{"compound": "A-lanthanum sesquioxide", "system": "oxygen-site chlorine (Cl_O), on the 1a site with 6 La + 6 O neighbours at a mean 2.94 Å", "method": "HSE06 hybrid DFT", "remark": "this charge state isn't settled", "distance between Cl and its nearest neighbor La in the -1 charge state [Å]": 2.89, "displacement of Cl from the lattice site in charge state -1 [Å]": 0.00}